Simulation summary

Calculations on CoCu2S4Si (#7) with HSE06 hybrid DFT (remark: not the ground state) yield a theoretical band gap of 2.17 eV.

Calculations on MgSc3Ru2 (P4/mmm) with WC yield a volume of 18.5 Å³/atom.